vdW-DF-C09 gives HfZrCSe in P6̄m2 (in the unit cell of HfZrCS) a DOS near EF (about ±0.2 eV) of 0.171 states/eV per atom.

PBEsol predicts that Lu2S in P4/nmm has a theoretical VBM–CBM gap of 0.0 eV.

r²SCAN predicts that CsRbCa₂Sb₂ in P4mm (remark: doubtful) has a reciprocal of the direction-averaged inverse hole effective mass of 2.800 m₀.

rMS-RPBEl predicts that TiPt₆Pd in P4/mmm (at a pressure of 15 GPa) has a V/N of 14 A^3/atom.